{"compound": "KCu2NbS4", "space_group": "Pma2", "method": "r²SCAN", "net magnetic moment μ [μB per atom]": 0.00}
{"compound": "TlOF", "space_group": "Cmcm, No. 63", "method": "r2SCAN+rVV10", "net magnetic moment μ [μB per atom]": 0.00}
{"compound": "NaSrP", "space_group": "P-62m, No. 189", "method": "r2SCANh", "calculated energy band gap [eV]": 2.25}
{"compound": "LaInH", "space_group": "P4/mmm, No. 123", "method": "r²SCAN", "net magnetic moment μ [μB per atom]": 0.17}
{"compound": "DyIr2Si", "space_group": "I41/amd, No. 141", "method": "PBE", "formation enthalpy [eV/atom]": -1.01}
{"compound": "LiHf2Mn3P3", "space_group": "Amm2, No. 38", "method": "PBEsol", "largest site-resolved magnetic moment [Bohr magnetons]": 1.52, "Js [T]": 0.17, "magnitude of the spin polarization at the Fermi level [%]": 25, "E(lowest non-FM order) − E(FM) [meV per magnetic atom]": -20}
{"compound": "SrGa4As4", "space_group": "P-3m1, No. 164", "method": "PBE", "density [g/cm^3]": 4.99, "energy above the lowest-energy combination of other phases [meV/atom]": 30, "atomization energy per atom [eV/atom]": 3.15, "density of states at the Fermi level [per eV per atom]": 0.003}
{"compound": "Mg2MnAs2", "space_group": "Ibam", "method": "r²SCAN", "density [g/cm^3]": 4.29, "energy above the lowest-energy combination of other phases [meV/atom]": 17, "atomization energy per atom [eV/atom]": 3.12}
{"compound": "Cs3NiO2(O2)2", "space_group": "P-1", "method": "r2SCAN+U", "density [g/cm^3]": 3.95, "energy above the lowest-energy combination of other phases [meV/atom]": 12}
{"compound": "MgNiO2", "space_group": "Fd-3m", "method": "r²SCAN", "formation enthalpy [eV/atom]": -2.06}
{"compound": "LiClO4", "space_group": "R-3", "expt.": "LiClO4 (Pnma): density = 2420 kg/m³, or 2.42 g/cm³", "method": "r2SCAN+rVV10", "density [g/cm^3]": 2.10, "energy above the lowest-energy combination of other phases [meV/atom]": 82, "atomization energy per atom [eV/atom]": 3.06}
{"compound": "Rb2Pd3Se4", "space_group": "Fmmm, No. 69", "method": "HSEsol", "calculated smallest valence-to-conduction band separation at the same k-point [eV]": 1.91, "density [g/cm^3]": 5.59, "energy above the lowest-energy combination of other phases [meV/atom]": -79}
{"compound": "YCuW2O8", "space_group": "P-1, No. 2", "method": "HSE06", "formation enthalpy [eV/atom]": -2.30}
{"compound": "K2CaCdAs2", "space_group": "Ibam, No. 72", "method": "HSEsol", "calculated energy band gap [eV]": 1.39}
{"compound": "TlAgHgTeSe", "space_group": "Pnma", "method": "PBEsol", "net magnetic moment μ [μB per atom]": 0.00}
{"compound": "Mn2Fe2O5F3", "space_group": "Amm2, No. 38", "method": "r2SCAN+U", "remark": "the magnetic order is undecided", "net magnetic moment μ [μB per atom]": 0.25}